slab model of the orthorhombic Pca21 HfO2 (101) surface (free-standing, 12 cation layers), polar axis c, with 1 × (OH⁻ added on the positive face and H⁺ added on the negative face) per 36 Å² cell
functional: one-shot HSE06 on r²SCAN+rVV10 orbitals and geometries
remark: not checked against measurements; sensitive to the arrangement of H; the k-mesh can miss a band edge
electron affinity from the bulk CBM at the positive polar surface: 0.98 eV
bulk-based EA of the negatively polarized surface: 0.58 eV